Calculated properties

ωB97M-V/SMD//B3LYP-D4 with no outer waters run on monocation [Hf(OH)3(H2O)4]⁺ in water solution, pentagonal bipyramidal, S = 0 finished: HOMO energy = -10.755 eV, ε_LUMO (orbital may be diffuse) = 0.475 eV, ΔG_solv (implicit solvent) = -413.0 kJ/mol, magnitude of the dipole moment with the center of mass as origin = 12.13 D
PBE0-D3(BJ)//ωB97X-D3(BJ) run on the gas-phase dissociative electron attachment e⁻ + Ti(OiPr)2 → Ti(OiPr)⁻ + OiPr (remark: not checked against measurements) finished: thermochemical threshold at 0 K = 4.23 eV
r2SCAN ΔSCF on r2SCAN+rVV10 geometries run on bare Cu(111), C atom (bonded to 3 H and C; one of 2 alike) of intact adsorbed acetone, coverage 1.14 per nm² finished: carbon 1s electron binding energy below the Fermi level after calibration against a single experimental peak = 285.25 eV
r2SCAN+rVV10 run on bulk InF3 [R-3c], etch reaction InF3(s) + Hacac(g) → InF2(acac)(g) + HF(g) finished: overall reaction energy per atom removed = 2.72 eV
transition-state theory on r2SCAN+rVV10 run on amorphous Al2O3 surface bearing 7.2 OH groups per nm², reaction O-H* + SiMe2(nBu)(NMe2) → O-SiMe2(nBu)* + HNMe2 (SiMe2(nBu)(NMe2) = butyl(dimethylamino)dimethylsilane), A = 2.22 nm², P = 10 Pa (remark: this method missed its lab check on sticking probabilities; a lower path may exist; one patch of a glass that a learned potential made; the slab has a lower form) finished: log10 of the net turnover frequency in s⁻¹ at 150 °C, neglecting competing reactions = -1.3, log10 of the net turnover frequency in s⁻¹ at 250 °C, neglecting competing reactions = -2.0, log10 of the net turnover frequency in s⁻¹ at 350 °C, neglecting competing reactions = -2.4, log10 of the net turnover frequency in s⁻¹ at 450 °C, neglecting competing reactions = -2.7
HSE06+D3(BJ)//r2SCAN+rVV10 run on a 4-atom Pt cluster on bare β-Si3N4(0001), lowest form found, unreacted with the surface (remark: the same calculation in r2SCAN+rVV10 missed its lab check; the surface is metastable, as it has a lower form) finished: E_b/n relative to isolated adatoms (positive = attractive) = 0.11 eV, energy released per atom on forming the adsorbed cluster from free gas-phase atoms (positive if exothermic) = 5.39 eV, ΔE of fission into supported clusters of size 2 and 2 = -0.39 eV
HISS + transition-state theory with r2SCAN prefactors run on V_O defect in amorphous Ga-Zn oxide, Ga/Zn = 2/1, 168-atom supercell, sample 3 (remark: a learned potential made the glass; not checked against measurements) finished: log₁₀ D_eff (cm² s⁻¹) at 100 °C, accounting for trapping in charge state 0, with the Fermi level at the conduction-band minimum = -37.1, log₁₀ D_eff (cm² s⁻¹) at 200 °C, accounting for trapping in charge state 0, with the Fermi level at the conduction-band minimum = -29.3, log₁₀ D_eff (cm² s⁻¹) at 300 °C, accounting for trapping in charge state 0, with the Fermi level at the conduction-band minimum = -24.3, log₁₀ D_eff (cm² s⁻¹) at 400 °C, accounting for trapping in charge state 0, with the Fermi level at the conduction-band minimum = -20.8
transition-state theory on rev-vdW-DF2//r2SCAN+rVV10 run on clean (100) surface of TiN, reaction [C5H4N]* + RuCp2 → C5H5* + [C5H4N]Ru(C5H5)* (RuCp2 = bis(cyclopentadienyl)ruthenium) at a full inhibitor layer of pyridine (bound by pyridine → C5H4N* + ½ H2; 4.5 per nm²), less one molecule per cell,, A = 1.78 nm², P = 10 Pa (remark: not checked against measurements; a structure isn't fully relaxed; from a constrained structure, not a true saddle; with estimated vibrations) finished: decadic logarithm of the rate coefficient in s⁻¹ for reaction out of the adsorbed state at 250 °C = -50.5
r2SCAN+rVV10 run on F/Ir(111) with 11.8 F atoms nm⁻² adsorbed on the originally clean surface, reaction HF(g) → F(surface) + 1/2 H2(g), periodic surface cell, 0.76 nm² in area (remark: this method missed its lab check) finished: ΔE_r averaged over coverage from 0 to this value = 0.20 eV
scalar-relativistic r2SCAN run on an isolated pair of neutral S and Bi atoms, lowest electronic state found, relative to the separate atoms (remark: not checked against measurements; lacks spin-orbit coupling, which matters here) finished: V(r = 1 Å) = 165.0 eV, V(r = 1.1 Å) = 109.6 eV, V(r = 1.2 Å) = 73.40 eV, V(r = 1.3 Å) = 48.82 eV, V(r = 1.4 Å) = 31.75 eV, V(r = 1.5 Å) = 19.84 eV
PBE0-D3(BJ)//ωB97X-D3(BJ) run on the gas-phase silylation AlF3 + SiH4 → Al(SiH3)F2 + HF (remark: not checked against measurements; the saddle lies below the separated products) finished: enthalpic barrier at 298 K from infinitely separated reactants along the singlet reaction path = 134.0 kJ/mol
DFT-r2SCAN run on alpha-quartz SiO2 [P3221, #154], C_Si-O_i, charge +1, C1 symmetry, local vibrational mode: the 2nd highest of 2 (remark: its lab check passed, but had no case like this) finished: mode frequency (harmonic) = 1488 cm-1, vibrational frequency in the harmonic approximation with the defect's C labelled as ¹³C rather than ¹²C = 1449 cm-1
r2SCAN-D4//ωB97X-D3(BJ) run on gas-phase dissociative ionization e⁻ + Zn(OtBu)2 → Zn(OtBu) + OtBu⁺ (rearranged) + 2 e⁻ (remark: not checked against measurements) finished: thermochemical threshold at 0 K = 9.46 eV
HISS run on m-HfO2, Sn_Hf defect, overall spin moment 0 μB when the defect charge is 0, 1 μB when it is -1 (remark: one charge is never the lowest (negative U); the host also self-traps holes; such values missed their lab check) finished: full width at half maximum of the emission band at 0 K for hole capture at charge -1 = 0.66 eV
HSE06 ΔSCF on r2SCAN geometries run on amorphous In-Zn oxide (In:Zn = 1:1), Zn atom (neighbours O at 1.95, 1.96, 2.05 and 2.18 Å; H at 1.83 Å; nearest metal Zn at 2.76 Å; 1.83 Å from the defect) at an O vacancy holding one H (charge -1; as H on metal; the missing O was bonded to 3 In and 1 Zn; nearest metals In at 1.7 Å, In at 2.3 Å, In at 2.5 Å, In at 2.5 Å and Zn at 3.5 Å) (remark: not checked against measurements; a learned potential made the glass; it may ionize in a larger cell; metals trap two of the electrons, and in HSE06 such forms are almost never as stable as charge +1; without the cell's charged background, about 0.2 eV higher per unit of positive charge) finished: Zn 2p core-level binding energy shift relative to the Zn average in the defect-free film = -0.26 eV
scalar-relativistic CCSD(T) run on single gas-phase pair of neutral B and Pd atoms, most stable electronic state found, E = 0 for the dissociated atoms (remark: not checked against measurements) finished: V(r = 1 Å) = 28.18 eV, V(r = 1.1 Å) = 14.69 eV, V(r = 1.2 Å) = 6.732 eV, V(r = 1.3 Å) = 1.978 eV, V(r = 1.4 Å) = -0.857 eV, V(r = 1.5 Å) = -2.500 eV
DD-PBE0 run on amorphous indium scandium oxide with In:Sc = 5:1 (remark: a learned potential made the glass; not checked against measurements; larger cells give narrower gaps) finished: calculated band gap with tail states = 3.09 eV
DFT-HSE06 run on Ti_Mo point defect in suspended monolayer 2H-MoSe2 (remark: the spin is unsure; such sites, shapes and spins missed their lab check) finished: N_↑ − N_↓ (q = +1) = 3 Bohr magnetons, N_↑ − N_↓ (q = 0) = 2 Bohr magnetons
rev-vdW-DF2 run on Ni(iPr-amd) adsorbed on Ni/Si-terminated NiSi(111), iPr-amd: N,N'-diisopropylacetamidinate finished: nearest-neighbour Ni_ads–Si_surf distance = 2.22 Å, minimum Ni(ads)-Ni(surf) bond distance = 2.52 Å, nearest-neighbour N_ads–Si_surf distance = 1.85 Å, maximum C-C bond length within the adsorbate = 1.53 Å, internal Ni-N bond length of the adsorbate = 1.93 Å, longest C-N bond length in the adsorbate = 1.49 Å
ωB97M-V/SMD//B3LYP-D4 run on second transition state in the aqueous cleavage of the Si-O bond of SiH2(OH)-OSiH3 (a cluster model of hydrogen silsesquioxane) by acid hydrolysis with H3O⁺, 3 further explicit waters, etchant at 1 mol/L, associative path; at this point: Si-O breaks and H transfer finished: Si-O Wiberg bond order (bond to the leaving group) = 0.31, charge of the central Si in Knizia's intrinsic atomic orbital scheme = 1.36 e, leaving O atom charge (IAO) = -0.85 e
r2SCAN+rVV10 run on M-phase (P21/c) ZrO2 (111) film with 5 layers of metal ions and vacuum on both sides, pristine surfaces, 2D lattice optimized, areas of the initial as-cut cell (remark: not checked against measurements) finished: avg. bond length of surface O (CN = 2) = 2.00 Å, average net atomic charge (Bader) of surface oxygen with 2 cation neighbors = -1.26 e, avg. bond length of surface O (CN = 3) = 2.15 Å, average net atomic charge (Bader) of surface oxygen with 3 cation neighbors = -1.33 e, avg. bond length of surface O (CN = 4) = 2.21 Å, average net atomic charge (Bader) of surface oxygen with 4 cation neighbors = -1.35 e
HSE06 on r2SCAN+rVV10 geometries run on anatase TiO2 with 4 Ti replaced by Ta and 1 Ti vacancy per 12 f.u., relaxed to zero stress, lowest-energy configuration sampled, SG P1 (remark: not checked against measurements) finished: calculated E_g = 3.91 eV
LAK on r2SCAN geometries run on low-density amorphous InGaZnO4 (5.53 g/cm³), In atom (neighbours O at 2.09, 2.10, 2.10, 2.12 and 2.15 Å; nearest metal Zn at 3.19 Å; 2.67 Å from the defect) at interstitial H (charge +1; as a hydroxyl; nearest metals Ga at 2.5 Å, In at 2.7 Å, In at 2.7 Å, In at 2.8 Å and Zn at 3.1 Å) (remark: such values missed their lab check, which had only other elements; a learned potential made the glass) finished: QCC C_Q for In-115 = 271 MHz, asymmetry parameter of the nuclear quadrupole interaction = 0.21
harmonic transition-state theory on RPBE//rev-vdW-DF2 run on SiBr* → Br* + Si* on Si-precovered Mo(110) (14.3 Si atoms/nm²), slab area 1.12 × 10⁻¹⁴ cm² per cell (remark: the surface itself rearranges; the layer rearranges into a higher form than its reference, and a lower one may exist; a lower path, on which other bonds change too, may exist) finished: base-10 logarithm of the per-site reverse rate constant in s⁻¹ at 300 °C and unit coverages = 5.5